First-principles data

rhombohedral NaSr3Be3B3O9F4 [R3m, #160], neutral F interstitial, 46 atoms per supercell by PBEsol => net μ_spin per cell 0.993 μ_B, maximum local spin moment 0.185 μ_B
Ti2FePtSb2 [Fdd2], Si substituting for Sb, 1 in 8 by PBEsol+SOC (remark: doubtful: the moment doesn't fit the electron count, so bands are partly filled on this k-mesh) => net μ_spin per cell 0.777 μ_B, maximum local spin moment 0.421 μ_B, max. abs. orbital moment on a single atom 0.012 μ_B
trigonal Ba3CaTa2O9 [P-3m1, #164], W replacing Ta, on 1 of 6 sublattice sites by r²SCAN+rVV10 => net μ_spin per cell 1 μ_B, maximum local spin moment 0.413 μ_B
orthorhombic CdZn5O6 [C222, #21], N replacing O (next to 1 Cd and 3 Zn), on 1 of 12 sublattice sites by LDA => net μ_spin per cell 1 μ_B
rhombohedral Ba2LaRuO6 [R-3, #148], W replacing Ru, on 1 of 4 sublattice sites by r2SCAN (remark: not the ground state) => net μ_spin per cell 8 μ_B, maximum local spin moment 1.652 μ_B
orthorhombic Mg3V2O8 [Cmce, #64], Cr replacing Mg (site 1 of 2), on 1 of 6 sublattice sites by r²SCAN+rVV10 => net μ_spin per cell 4 μ_B
rhombohedral Lu2ScAlO6 [R3, #146], Pb replacing Sc, on 1 of 4 sublattice sites by LDA => net μ_spin per cell 0.925 μ_B, maximum local spin moment 0.215 μ_B
AgCr4MnSe8 [I-4m2], Cl substituting for Se (next to 3 Cr and 1 Mn), 1 in 16 by HSE06 => net μ_spin per cell 33 μ_B, maximum local spin moment 4.475 μ_B
pyrite PtN2, W replacing Pt, on 1 of 8 sublattice sites by PBEsol => net μ_spin per cell 2 μ_B, maximum local spin moment 1.300 μ_B
rhombohedral CdPbO3 [R-3, #148], P replacing O, on 1 of 18 sublattice sites by r2SCAN => net μ_spin per cell 1.04 μ_B, maximum local spin moment 0.556 μ_B
high-pressure clinoenstatite (MgSiO3) [C2/c, #15], Sb replacing Si, on 1 of 12 sublattice sites by LDA => net μ_spin per cell 1 μ_B, maximum local spin moment 0.216 μ_B
rhombohedral Na2PbMnBr6 [R3, #146], neutral Pb-on-Br antisite (site 2 of 2), 30 atoms per supercell by vdW-DF2 => net μ_spin per cell 14 μ_B, maximum local spin moment 4.353 μ_B